Calculated properties

Formula & Space group & Method & Result \\
\hline
Ba4Sb2O9 & P63/mmc & r2SCAN shifted to the HSE06 gap & refractive index at long wavelengths 1.85; electronic permittivity 3.43; refractive index at 589 nm 1.88; birefringence at long wavelengths 0.007; birefringence at 589 nm 0.009; Abbe number 40 \\
Cl$_{6}$IrK$_{3}$ & P2$_{1}$/c & r2SCAN+rVV10 shifted to the HSE06 gap & refractive index at long wavelengths 1.78; electronic permittivity 3.17; refractive index at 589 nm 1.82; birefringence at long wavelengths 0.011; birefringence at 589 nm 0.013; Abbe number 30 \\
monoclinic C$_4$H$_7$I$_2$NS$_2$ & Cc & r2SCAN+rVV10 shifted to the HSE06 gap & refractive index at long wavelengths 2.10; electronic permittivity 4.42; refractive index at 589 nm 2.25; birefringence at long wavelengths 0.410; birefringence at 589 nm 0.565; Abbe number 8.9 \\
orthorhombic CaYAuSe$_3$ & Cmcm & r2SCAN shifted to the HSE06 gap & refractive index at long wavelengths 2.78; electronic permittivity 7.74; refractive index at 589 nm 3.17; birefringence at long wavelengths 0.029; birefringence at 589 nm 0.044; onset of direct absorption at 1 per μm 2.10 eV \\
Rb2PoCl4 & I4/mmm & r2SCAN+rVV10 shifted to the HSE06 gap & refractive index at long wavelengths 1.83; electronic permittivity 3.34; refractive index at 589 nm 1.88; birefringence at long wavelengths 0.274; birefringence at 589 nm 0.313; Abbe number 20 \\
triclinic AGGS & P1 & r2SCAN shifted to the HSE06 gap & refractive index at long wavelengths 2.34; electronic permittivity 5.48; refractive index at 589 nm 2.46; birefringence at long wavelengths 0.033; birefringence at 589 nm 0.034; onset of direct absorption at 1 per μm 2.91 eV \\
orthorhombic Li$_2$PbTiO$_4$ & Pmn2$_1$ & r2SCAN shifted to the HSE06 gap & refractive index at long wavelengths 2.07; electronic permittivity 4.27; refractive index at 589 nm 2.13; birefringence at long wavelengths 0.030; birefringence at 589 nm 0.034; Abbe number 23 \\
cubic AlPuF$_6$ & Fm$\bar{3}$m & r2SCAN shifted to the HSE06 gap & refractive index at long wavelengths 1.39; electronic permittivity 1.94; refractive index at 589 nm 1.40; Abbe number 81; onset of direct absorption at 1 per μm 4.30 eV; calculated onset above band gap 0.28 eV \\
monoclinic CaP$_7$ & P2$_1$/c & r2SCAN shifted to the HSE06 gap & refractive index at long wavelengths 3.18; electronic permittivity 10.1; refractive index at 589 nm 3.92; birefringence at long wavelengths 0.371; birefringence at 589 nm 0.795; onset of direct absorption at 1 per μm 1.98 eV \\
orthorhombic HgBeSe$_2$ & Pna2$_1$ & r2SCAN shifted to the HSE06 gap & refractive index at long wavelengths 2.71; electronic permittivity 7.36; refractive index at 589 nm 3.10; birefringence at long wavelengths 0.131; birefringence at 589 nm 0.238; onset of direct absorption at 1 per μm 1.99 eV \\
CuNiGe2O6 & C2/c & r2SCAN+U shifted to the HSE06 gap & refractive index at long wavelengths 1.86; electronic permittivity 3.48; refractive index at 589 nm 1.90; birefringence at long wavelengths 0.055; birefringence at 589 nm 0.059; Abbe number 37 \\
triclinic C$_{13}$H$_{12}$BrCl$_2$NO$_5$ & P$\bar{1}$ & r2SCAN+rVV10 shifted to the HSE06 gap & refractive index at long wavelengths 1.77; electronic permittivity 3.13; refractive index at 589 nm 1.82; birefringence at long wavelengths 0.314; birefringence at 589 nm 0.368; Abbe number 18 \\
monoclinic Tl$_2$CuHgCl$_6$ & C2/m & r2SCAN+rVV10 shifted to the HSE06 gap & refractive index at long wavelengths 2.06; electronic permittivity 4.23; refractive index at 589 nm 2.20; birefringence at long wavelengths 0.073; birefringence at 589 nm 0.160; onset of direct absorption at 1 per μm 2.44 eV \\
Li4Al3Ge3O12Br & P-43n & r2SCAN shifted to the HSE06 gap & refractive index at long wavelengths 1.60; electronic permittivity 2.55; refractive index at 589 nm 1.61; Abbe number 51; onset of direct absorption at 1 per μm 5.34 eV; calculated onset above band gap 0.04 eV \\
Ra2MnWO6 & Fm-3m & r2SCAN+U shifted to the HSE06 gap & refractive index at long wavelengths 2.14; electronic permittivity 4.56; refractive index at 589 nm 2.20; Abbe number 25; onset of direct absorption at 1 per μm 3.77 eV; calculated onset above band gap 0.17 eV \\
K4RaH6 & Cmcm & r2SCAN shifted to the HSE06 gap & refractive index at long wavelengths 1.66; electronic permittivity 2.77; refractive index at 589 nm 1.72; birefringence at long wavelengths 0.032; birefringence at 589 nm 0.038; Abbe number 17 \\
monoclinic AgPb$_5$Cl$_{12}$ & C2/m & r2SCAN+rVV10 shifted to the HSE06 gap & refractive index at long wavelengths 2.07; electronic permittivity 4.28; refractive index at 589 nm 2.11; birefringence at long wavelengths 0.170; birefringence at 589 nm 0.284; onset of direct absorption at 1 per μm 1.51 eV \\
monoclinic C$_{12}$H$_9$BrO & Cc & r2SCAN+rVV10 shifted to the HSE06 gap & refractive index at long wavelengths 1.81; electronic permittivity 3.27; refractive index at 589 nm 1.86; birefringence at long wavelengths 0.367; birefringence at 589 nm 0.414; Abbe number 22 \\
triclinic Ag$_7$NbS$_6$ & P1 & r2SCAN shifted to the HSE06 gap & refractive index at long wavelengths 2.79; electronic permittivity 7.79; refractive index at 589 nm 3.30; birefringence at long wavelengths 0.086; birefringence at 589 nm 0.172; onset of direct absorption at 1 per μm 2.00 eV \\
triclinic C$_{28}$H$_{24}$CoN$_4$O$_{10}$ & P$\bar{1}$ & r2SCAN+rVV10 shifted to the HSE06 gap & refractive index at long wavelengths 1.88; electronic permittivity 3.53; refractive index at 589 nm 1.97; birefringence at long wavelengths 0.665; birefringence at 589 nm 0.825; onset of direct absorption at 1 per μm 2.86 eV \\
Y2Bi2O7 & P21 & r2SCAN shifted to the HSE06 gap & refractive index at long wavelengths 2.21; electronic permittivity 4.88; refractive index at 589 nm 2.35; birefringence at long wavelengths 0.067; birefringence at 589 nm 0.135; onset of direct absorption at 1 per μm 2.41 eV \\
Ba2GaUO6 & Fm-3m & r2SCAN+U shifted to the HSE06 gap & refractive index at long wavelengths 2.03; electronic permittivity 4.12; refractive index at 589 nm 2.07; Abbe number 39; onset of direct absorption at 1 per μm 5.38 eV; calculated onset above band gap 1.36 eV \\
monoclinic La(OH)$_2$I & P2$_1$/m & r2SCAN shifted to the HSE06 gap & refractive index at long wavelengths 2.01; electronic permittivity 4.02; refractive index at 589 nm 2.06; birefringence at long wavelengths 0.065; birefringence at 589 nm 0.070; Abbe number 27 \\
tetragonal K$_5$CoO$_2$Te & P4/mmm & r2SCAN+rVV10 shifted to the HSE06 gap & refractive index at long wavelengths 1.84; electronic permittivity 3.38; refractive index at 589 nm 2.01; birefringence at long wavelengths 0.068; birefringence at 589 nm 0.235; onset of direct absorption at 1 per μm 2.23 eV \\